Calculated properties

r2SCAN+rVV10 gives ZrO$_{2}$:Ga (Pca2₁, 6.25% cation-site substitution, 1.56% of O sites vacant for charge balance) ((001) film at -1% biaxial strain, one quasi-random Zr30Ga2O63 cell, uniform polarization reversal with oxygen crossing the cation planes, through Pbcm) a transition-state cell volume normalised by the number of cation sites of 32.72 Å^3 and a calculated E$_{g}$ (at the transition state) of 3.8 eV. r2SCAN+rVV10 gives antipolar orthorhombic (Pbca) HfO$_{2}$ doped with 6.25 cat.% Sn (clamped to the polar phase's (001) plane at 0% biaxial strain, in its own lowest orientation, one quasi-random Hf30Sn2O64 cell) a V/N$_{cation}$ of 32.79 Å^3 and an in-plane film stress, averaged over the two in-plane directions (tensile > 0) of -0.6 GPa.